r2SCAN on HSE06 geometries predicts that a S(N) center in AlN (charge 0, spin 1/2, about Cs symmetry, nucleus: Al with 4 N at 1.88 to 1.91 Å, 3.26 Å from the atom with the most spin) (remark: the isotropic part lacks core polarization) has an isotropic ²⁷Al hyperfine coupling a of 49.0 MHz and an axial ²⁷Al hyperfine coupling b (A∥ = a + 2b) of 1.41 MHz.

DD-PBE0 on HSE06 geometries gives a Tc(Al) center in α-Al2O3 [R-3c] (charge +1, spin 3/2, about C3 symmetry, nucleus: Al with 6 O at 1.82 to 2.01 Å, 2.86 Å from the atom with the most spin, mean of 3 alike) (remark: the isotropic part lacks core polarization) an isotropic ²⁷Al hyperfine coupling a of 4.89 MHz and an axial ²⁷Al hyperfine coupling b (A∥ = a + 2b) of 0.85 MHz.

hybrid DFT (HSE06) gives a nearest-neighbor Al(C)–Sn(C) pair in diamond (C) (charge 0, spin 1/2, about Cs symmetry, nucleus: Al with 9 C at 1.76 to 2.25 Å and 1 Sn at 2.32 Å, part of the defect, 1.76 Å from the atom with the most spin) (remark: the isotropic part lacks core polarization) an isotropic ²⁷Al hyperfine coupling a of -53.7 MHz and an axial ²⁷Al hyperfine coupling b (A∥ = a + 2b) of 8.43 MHz.

DD-PBE0 on HSE06 geometries predicts that Al on Y's site next to interstitial H in cubic Y2O3 [Ia-3] (charge 0, spin 1/2, on the Y site with 6 O at a mean 2.28 Å, about C1 symmetry, nucleus: Al with 4 O at 1.85 to 1.89 Å, part of the defect, 4.0 Å from the atom with the most spin) (remark: this charge is never the stable one; the isotropic part lacks core polarization) has an isotropic ²⁷Al hyperfine coupling a of -0.53 MHz and an axial ²⁷Al hyperfine coupling b (A∥ = a + 2b) of 0.34 MHz.